First-principles data

formula  system  method  remark  Cu 2p3/2 core-level binding energy (CLBE, Fermi-level reference, aligned to one measured peak) [eV]  Cu 2p3/2 chemical shift referenced to the substrate's own Cu 2p3/2 line [eV]  Cu 2p3/2 core-level shift excluding final-state screening, relative to the same line of the substrate [eV]  final-state (screening) contribution to the Cu 2p3/2 binding energy shift from the substrate line [eV]
Cu(111) (clean surface)  surface Cu atom (bonded to 9 Cu, and to O of the adsorbate; 0.2 Å above the adsorbate-free surface's top heavy atom; one of 2 alike) beside intact adsorbed Hf(OtBu)4, coverage 0.67 × 10¹⁴ cm⁻²  r2SCAN ΔSCF on r2SCAN+rVV10 geometries  its lab check passed, but had no case like this  932.39  -0.42  -0.32  -0.10